Formula  Case  Method  Remark  Result
clean β-Ga$_2$O$_3$ (010) surface  ordered monolayer of the phosphonic acid C10H6F17O3P (R-PO(OH)2 → RPO3H* + H*, R = 1H,1H,2H,2H-perfluorodecyl, H* on a surface anion), Γ = 1.46 molecules nm⁻², 1/cell  BEEF-vdW on rev-vdW-DF2 geometries  not checked against measurements; the uncoated surface has a lower, rebuilt form; protons moved, so the layer isn't quite the equation's product  reaction energy per molecule relative to the uncoated surface and gas-phase molecules (negative = favorable) -4.50 eV
bare Pt(111)  ordered monolayer of the amine C4H11N (R-NH2 → RNH2*, R = butyl), 5 molecules per nm², 1 per cell  rev-vdW-DF2  not checked against measurements  reaction energy per molecule relative to the uncoated surface and gas-phase molecules (negative = favorable) -1.24 eV; areal reaction energy ΔE/A (uncoated surface and gas as reference, ΔE < 0 favorable) -6.2 eV/nm²; work function Φ of the uncoated substrate 5.99 eV
bare (10$\bar{1}$0)-oriented ruthenium surface  ordered monolayer of the thiol C8H18S (R-SH → RS* + ½ H2, R = octyl), Γ = 3.49 molecules nm⁻², 2/cell  BEEF-vdW on rev-vdW-DF2 geometries  not checked against measurements  reaction energy per molecule relative to the uncoated surface and gas-phase molecules (negative = favorable) -2.43 eV; work function Φ of the uncoated substrate 4.96 eV
bare (111)-oriented aluminum surface  ordered monolayer of the thiol C6HF5S (R-SH → RS* + ½ H2, R = pentafluorophenyl), Γ = 4.15 molecules nm⁻², 2/cell  BEEF-vdW on rev-vdW-DF2 geometries  not checked against measurements; a thicker slab binds a little more weakly  reaction energy per molecule relative to the uncoated surface and gas-phase molecules (negative = favorable) -1.15 eV
OH-covered (0001) face of α-Al$_2$O$_3$ bearing 15.3 bridging OH groups per square nanometre  ordered monolayer of the aminosilane C15H33NSi (O-H* + R-SiMe2(NMe2) → O-SiMe2R* + HNMe2, R = undec-10-enyl), Γ = 3.41 molecules nm⁻², 2/cell  BEEF-vdW on rev-vdW-DF2 geometries  not checked against measurements  reaction energy per molecule relative to the uncoated surface and gas-phase molecules (negative = favorable) 0.55 eV
unmodified ZrN (100) surface  ordered monolayer of the amine C6H7N (R-NH2 → RNH2*, R = phenyl), Γ = 4.77 molecules nm⁻², 2/cell  rev-vdW-DF2  not checked against measurements  reaction energy per molecule relative to the uncoated surface and gas-phase molecules (negative = favorable) -1.05 eV; areal reaction energy ΔE/A (uncoated surface and gas as reference, ΔE < 0 favorable) -5.0 eV/nm²; work function Φ of the uncoated substrate 2.73 eV
bare (110)-oriented molybdenum surface  ordered monolayer of the phosphonic acid C7H9O3P (R-PO(OH)2 → RPO3H* + ½ H2, R = benzyl), Γ = 4.09 molecules nm⁻², 2/cell  rev-vdW-DF2  not checked against measurements  reaction energy per molecule relative to the uncoated surface and gas-phase molecules (negative = favorable) -3.19 eV; areal reaction energy ΔE/A (uncoated surface and gas as reference, ΔE < 0 favorable) -13.0 eV/nm²; work function Φ of the uncoated substrate 4.84 eV
bare tetragonal SrTiO3(001), TiO2-ended  ordered monolayer of the phosphonic acid C12H27O3P (R-PO(OH)2 → RPO3H* + H*, R = dodecyl, H* on a surface anion), Γ = 2.2 molecules nm⁻², 2/cell  r2SCAN+rVV10 on rev-vdW-DF2 geometries  not checked against measurements  reaction energy per molecule relative to the uncoated surface and gas-phase molecules (negative = favorable) -4.14 eV
bare (111)-oriented palladium surface  ordered monolayer of the thiol C10H5F17S (R-SH → RS* + ½ H2, R = 1H,1H,2H,2H-perfluorodecyl), Γ = 3.81 molecules nm⁻², 1/cell  r2SCAN+rVV10 on rev-vdW-DF2 geometries  not checked against measurements; r2SCAN+rVV10's magnetism here may be an artefact  reaction energy per molecule relative to the uncoated surface and gas-phase molecules (negative = favorable) -2.53 eV; work function Φ of the uncoated substrate 5.35 eV
clean wurtzite ZnO(10$\bar{1}$0)  ordered monolayer of the amine C8H19N (R-NH2 → RNH2*, R = octyl), Γ = 2.98 molecules nm⁻², 1/cell  rev-vdW-DF2  not checked against measurements  reaction energy per molecule relative to the uncoated surface and gas-phase molecules (negative = favorable) -2.07 eV; areal reaction energy ΔE/A (uncoated surface and gas as reference, ΔE < 0 favorable) -6.2 eV/nm²
bare (0001)-oriented cobalt surface  ordered monolayer of the carboxylic acid C7HF5O2 (R-COOH → RCOO* + ½ H2, R = pentafluorophenyl), Γ = 2.72 molecules nm⁻², 1/cell  optB88-vdW on rev-vdW-DF2 geometries  not checked against measurements  reaction energy per molecule relative to the uncoated surface and gas-phase molecules (negative = favorable) -1.48 eV
bare NiAl(110)  ordered monolayer of the thiol C10H5F17S (R-SH → RS* + ½ H2, R = 1H,1H,2H,2H-perfluorodecyl), 2.89 molecules per nm², 1 per cell  r2SCAN+rVV10 on rev-vdW-DF2 geometries  not checked against measurements  reaction energy per molecule relative to the uncoated surface and gas-phase molecules (negative = favorable) -2.01 eV; work function Φ of the uncoated substrate 4.88 eV
bare Au(111)  ordered monolayer of the phosphonic acid C10H6F17O3P (R-PO(OH)2 → RPO3* + H2, R = 1H,1H,2H,2H-perfluorodecyl), 3.43 molecules per nm², 1 per cell  r2SCAN+rVV10 on rev-vdW-DF2 geometries  not checked against measurements; without the herringbone reconstruction  reaction energy per molecule relative to the uncoated surface and gas-phase molecules (negative = favorable) 0.29 eV; work function Φ of the uncoated substrate 5.28 eV
bare RuAl(110)  ordered monolayer of the carboxylic acid C13H23F3O2 (R-COOH → RCOO* + ½ H2, R = 12,12,12-trifluorododecyl), 3.19 molecules per nm², 2 per cell  rev-vdW-DF2  not checked against measurements; r2SCAN+rVV10's magnetism here may be an artefact  reaction energy per molecule relative to the uncoated surface and gas-phase molecules (negative = favorable) -2.23 eV; areal reaction energy ΔE/A (uncoated surface and gas as reference, ΔE < 0 favorable) -7.1 eV/nm²; work function Φ of the uncoated substrate 4.95 eV
bare (111)-oriented rhodium surface  ordered monolayer of the carboxylic acid C13H10O2 (R-COOH → RCOO* + ½ H2, R = biphenyl-4-yl), Γ = 4.6 molecules nm⁻², 2/cell  BEEF-vdW on rev-vdW-DF2 geometries  not checked against measurements  reaction energy per molecule relative to the uncoated surface and gas-phase molecules (negative = favorable) -0.97 eV; work function Φ of the uncoated substrate 5.36 eV
bare Ta(110)  ordered monolayer of the thiol C12H23F3S (R-SH → RS* + ½ H2, R = 12,12,12-trifluorododecyl), 3.72 molecules per nm², 2 per cell  rev-vdW-DF2  not checked against measurements  reaction energy per molecule relative to the uncoated surface and gas-phase molecules (negative = favorable) -3.82 eV; areal reaction energy ΔE/A (uncoated surface and gas as reference, ΔE < 0 favorable) -14.2 eV/nm²; work function Φ of the uncoated substrate 5.06 eV
bare monoclinic ZrO2(-111)  ordered monolayer of the thiol C11H24OS (R-SH → RS* + H*, R = 11-hydroxyundecyl, H* on a surface anion), 2.25 molecules per nm², 1 per cell  rev-vdW-DF2  not checked against measurements  reaction energy per molecule relative to the uncoated surface and gas-phase molecules (negative = favorable) -2.35 eV; areal reaction energy ΔE/A (uncoated surface and gas as reference, ΔE < 0 favorable) -5.3 eV/nm²
unmodified AlN (10$\bar{1}$0) surface  ordered monolayer of the thiol C11H24S (R-SH → RS* + H*, R = undecyl, H* on a surface anion), Γ = 4.32 molecules nm⁻², 2/cell  rev-vdW-DF2  not checked against measurements  reaction energy per molecule relative to the uncoated surface and gas-phase molecules (negative = favorable) -3.81 eV; areal reaction energy ΔE/A (uncoated surface and gas as reference, ΔE < 0 favorable) -16.4 eV/nm²
unmodified GaN (10$\bar{1}$0) surface  ordered monolayer of the carboxylic acid C12H25NO2 (R-COOH → RCOO* + H*, R = 11-aminoundecyl, H* on a surface anion), Γ = 3.04 molecules nm⁻², 1/cell  rev-vdW-DF2  not checked against measurements  reaction energy per molecule relative to the uncoated surface and gas-phase molecules (negative = favorable) -4.30 eV; areal reaction energy ΔE/A (uncoated surface and gas as reference, ΔE < 0 favorable) -13.1 eV/nm²
bare (100)-oriented copper surface  ordered monolayer of the phosphonic acid C11H26NO3P (R-PO(OH)2 → RPO3H* + ½ H2, R = 11-aminoundecyl), Γ = 4.51 molecules nm⁻², 2/cell  BEEF-vdW on rev-vdW-DF2 geometries  not checked against measurements  reaction energy per molecule relative to the uncoated surface and gas-phase molecules (negative = favorable) -2.01 eV; work function Φ of the uncoated substrate 4.73 eV
uncovered (110) surface of TiO$_2$ with the rutile structure  ordered monolayer of the carboxylic acid C7H5F9O2 (R-COOH → RCOO* + H*, R = 1H,1H,2H,2H-perfluorohexyl, H* on a surface anion), Γ = 2.61 molecules nm⁻², 1/cell  BEEF-vdW on rev-vdW-DF2 geometries  not checked against measurements; sensitive to the slab's thickness  reaction energy per molecule relative to the uncoated surface and gas-phase molecules (negative = favorable) -1.83 eV
Si(111), with one OH on each top Si atom  ordered monolayer of the aminosilane C10H17NSi (O-H* + R-SiMe2(NMe2) → O-SiMe2R* + HNMe2, R = phenyl), Γ = 2.61 molecules nm⁻², 2/cell  BEEF-vdW on rev-vdW-DF2 geometries  not checked against measurements  reaction energy per molecule relative to the uncoated surface and gas-phase molecules (negative = favorable) -0.64 eV
unmodified RuO$_2$ (110) surface  ordered monolayer of the carboxylic acid C9H18O2 (R-COOH → RCOO* + H*, R = octyl, H* on a surface anion), Γ = 2.55 molecules nm⁻², 1/cell  optB88-vdW on rev-vdW-DF2 geometries  not checked against measurements; r2SCAN+rVV10's magnetism here may be an artefact; without spin, though the layer may be magnetic  reaction energy per molecule relative to the uncoated surface and gas-phase molecules (negative = favorable) -3.55 eV
bare Ag(111)  ordered monolayer of the amine C10H6F17N (R-NH2 → RNH2*, R = 1H,1H,2H,2H-perfluorodecyl), 3.47 molecules per nm², 1 per cell  BEEF-vdW on rev-vdW-DF2 geometries  not checked against measurements  reaction energy per molecule relative to the uncoated surface and gas-phase molecules (negative = favorable) -1.18 eV; work function Φ of the uncoated substrate 4.63 eV